{"compound": "cubic diamond (C)", "system": "substitutional N dopant, charge state -1, C_3v symmetry", "method": "RPBE at r²SCAN's lattice", "mean separation of the defect's nitrogen atom from 3 neighbouring carbon atoms [Å]": 1.445}